Simulation summary

| formula | symmetry | system | functional | remark | result |
|---|---|---|---|---|---|
| LiPdP | F-43m | on the lattice of CuPdP | vdW-DF-cx | - | density of states within about 0.2 eV of the Fermi level 0.510 states/eV per atom; mean Fermi velocity 7.354 10⁵ m/s |
| yttrium tantalum arsenide (YTaAs) | #139 | +2.25% equibiaxial strain in (001) | r²SCAN+SOC | - | density of states within about 0.2 eV of the Fermi level 0.598 states/eV per atom; energy relative to the unstrained cell 16.53 meV/atom; mean in-plane stress, positive in tension 5.471 GPa |
| titanium zirconium carbide (TiZrC₂) | #166 | - | WC | - | density of states within about 0.2 eV of the Fermi level 0.158 states/eV per atom; mean Fermi velocity 5.375 10⁵ m/s |
| intermetallic SrZrPt₂ | #123 | - | MS0 | - | density of states within about 0.2 eV of the Fermi level 0.557 states/eV per atom |
| CTe | #198 | - | r²SCAN+rVV10 | doubtful | density of states within about 0.2 eV of the Fermi level 0.316 states/eV per atom |
| intermetallic Mg₄AuSn | #97 | - | DFT (PBEsol) | - | density of states within about 0.2 eV of the Fermi level 0.410 states/eV per atom; shear modulus (Hill average) 10.47 GPa; Young's modulus (Hill average) 29.49 GPa; elastic constant C11 66.32 GPa; elastic constant C12 55.84 GPa; elastic constant C13 41.45 GPa |
| GeTi₂SiSb₂ | #115 | - | WC | - | density of states within about 0.2 eV of the Fermi level 0.463 states/eV per atom |
| intermetallic TiRhAg₂ | #139 | at 4.5 GPa | TPSS | - | density of states within about 0.2 eV of the Fermi level 0.415 states/eV per atom; mean Fermi velocity 4.070 10⁵ m/s |
| SrAu2Sn2 | I4/mmm | - | WC | - | density of states within about 0.2 eV of the Fermi level 0.426 states/eV per atom |
| intermetallic MoPt₂Ni₂ | #12 | - | HSE06 hybrid DFT | - | density of states within about 0.2 eV of the Fermi level 0.536 states/eV per atom; shear modulus (Hill average) 104.7 GPa; Young's modulus (Hill average) 278.1 GPa; Poisson's ratio (Hill average) 0.329; longitudinal speed of sound in a polycrystal 5.199 km/s; transverse speed of sound in a polycrystal 2.627 km/s |
| MgMnNi₄Au₂N₂ | #139 | - | PBEsol+SOC | not the ground state | density of states within about 0.2 eV of the Fermi level 0.559 states/eV per atom; largest spin moment on one atom 3.131 μB; largest orbital moment on one atom, in size 0.026 μB |
| intermetallic NbVFe | #74 | -2.4% equibiaxial strain in (010) | DFT (PBEsol) | - | density of states within about 0.2 eV of the Fermi level 1.178 states/eV per atom; energy relative to the unstrained cell 20.55 meV/atom; mean in-plane stress, positive in tension -10.61 GPa |
| KSrTi2O6 | P4/mmm | - | WC | - | density of states within about 0.2 eV of the Fermi level 0.440 states/eV per atom |
| intermetallic LuCuGa | #194 | - | DFT-LDA | - | density of states within about 0.2 eV of the Fermi level 0.533 states/eV per atom |
| Ba2AuSb | P4/mmm | - | DFT-LDA | - | density of states within about 0.2 eV of the Fermi level 0.339 states/eV per atom; mean Fermi velocity 5.081 10⁵ m/s |
| intermetallic TaNi₄ | #87 | - | DFT-LDA | - | density of states within about 0.2 eV of the Fermi level 1.177 states/eV per atom |
| Ag₂SnGeTe₄ | #42 | - | r²SCAN+D3(BJ) | - | density of states within about 0.2 eV of the Fermi level 0.063 states/eV per atom |
| Hf₂TiCN₂ | #139 | at the lattice parameters of Hf₂ZrCN₂ | r2SCAN meta-GGA | - | density of states within about 0.2 eV of the Fermi level 0.292 states/eV per atom; Drude plasma energy (mean over directions) 5.814 eV; Drude plasma energy (in the basal plane) 6.707 eV; Drude plasma energy (along c) 3.381 eV; resistivity times mean free path, ρλ (mean over directions) 11.02 10⁻¹⁶ Ω m²; resistivity times mean free path, ρλ (in the basal plane) 8.645 10⁻¹⁶ Ω m² |
| PdCuGa2 | Fm-3m | - | HISS | - | density of states within about 0.2 eV of the Fermi level 0.155 states/eV per atom; mean Fermi velocity 15.52 10⁵ m/s |
| calcium lanthanum palladium antimonide (CaLaPd₂Sb₂) | #164 | - | DFT-LDA | - | density of states within about 0.2 eV of the Fermi level 0.535 states/eV per atom |
| Ta₂Nb₂CN | #156 | - | r2SCAN meta-GGA | - | density of states within about 0.2 eV of the Fermi level 0.381 states/eV per atom; Drude plasma energy (mean over directions) 5.243 eV; Drude plasma energy (in the basal plane) 4.984 eV; Drude plasma energy (along c) 5.726 eV; resistivity times mean free path, ρλ (mean over directions) 11.26 10⁻¹⁶ Ω m²; resistivity times mean free path, ρλ (in the basal plane) 12.16 10⁻¹⁶ Ω m² |
| intermetallic YCu₂Al₃ | #191 | - | HSEsol | - | density of states within about 0.2 eV of the Fermi level 0.215 states/eV per atom |
| tungsten dioxide (WO₂) | #225 | at 15 GPa | MS2 | - | density of states within about 0.2 eV of the Fermi level 1.402 states/eV per atom; mean Fermi velocity 2.100 10⁵ m/s |
| HfTiOS | #164 | - | r²SCAN+SOC | - | density of states within about 0.2 eV of the Fermi level 0.560 states/eV per atom |